{"compound": "(101)-oriented alpha-cristobalite SiO2 with 4.9 Q3 Si-OH surface sites per nm²", "system": "band of the O-H stretch of weakly hydrogen-bonded OH bonded to Si (3 modes per cell) at the reacting site after the step O-SiMe3* + SiCl4 → O-SiCl3* + SiMe3Cl (earlier: SiMe3(NMe2) binds at O-H and loses NMe2 as HNMe2), 1.6 nm² cell", "method": "HSE06-D3(BJ)", "remark": "not checked against measurements; the product may have lower forms", "IIR per cell (E ⊥ surface) [km/mol]": 84}